gas-phase reaction Ru(cymene) + Si(OH)4 → RuH(OSi(OH)3)(cymene), second reactant: a molecular model of a silanol, in a model with no Si-H; surface modeled: silica; cymene: p-cymene by ωB97X-D3(BJ) (ωB97X-V for some structures) (remark: another of the model's groups binds in the highest saddle, which may lie too low) -> entropy of activation at 298 K and 1 bar relative to the separated reactants on the triplet path -179.6 J/(mol K), ZPE(TS) − ZPE(separated reactants) for the triplet channel -6.8 kJ mol⁻¹
one Ca atom on free-standing monolayer h-BN with a single B vacancy whose 3 rim atoms are replaced by O by HSE06+rVV10 on r2SCAN+rVV10 geometries (remark: the same calculation in r2SCAN+rVV10 missed its lab check) -> −ΔE_ads at the most stable site, relative to the free atom 0.61 eV, ΔE_TS for atom permeation, referenced to the gas-phase atom 2.35 eV, energy at the most stable site relative to an adatom on the pristine sheet -0.39 eV, energy difference between the penetration transition state and an adatom on the pristine sheet, positive if the transition state is higher 2.57 eV